Simulation summary

When wet-etch cleavage of the Si-C bond of SiF<sub>3</sub>-CH<sub>2</sub>Cl by HF in water (cluster stand-in for an as-deposited or plasma-exposed low-k film) (3 further explicit waters, etchant at 1 mol/L, associative path) is calculated with PBE0-D3(BJ)/SMD//B3LYP-D4 (remark: this method missed its lab check; the change with temperature is unreliable), the log10 of the pseudo-first-order Eyring rate constant per bond in s⁻¹ at 80 °C and 1 mol/L etchant is -8.4.